DFT results

LDA predicts that Al8CuMoTa (No. 8) has a D(E) averaged from about 0.4 eV below to about 0.4 eV above E_F of 0.259 states/eV per atom. PBEsol predicts that Au2PdMg4 (No. 166) has a lowest optical phonon frequency at Γ (imaginary shown as negative) of 59.96 cm-1. PBEsol predicts that a (11-20) slab of Cu2YLaSi2 (No. 164) (6.2 Å thin film) (remark: doubtful: the cells may differ in a second way, such as a distortion that only some of them made, so their differences needn't come from the stated change) has a work function of 3.85 eV. PBEsol gives ordered ZrTe1.5Se0.5 (No. 8) a D(E) averaged from about 0.4 eV below to about 0.4 eV above E_F of 0.306 states/eV per atom, a Voigt–Reuss–Hill shear modulus of 39.48 GPa, a polycrystalline Young's modulus (Hill) of 100.5 GPa, a largest normal-mode wavenumber at the simulation cell's Brillouin-zone center of 224.0 cm-1, an E_mix (ref. ZrTe2 and ZrSe2, both C2/m) of -7.602 meV atom⁻¹ and a Voigt-Reuss-Hill Poisson ratio ν_VRH of 0.273.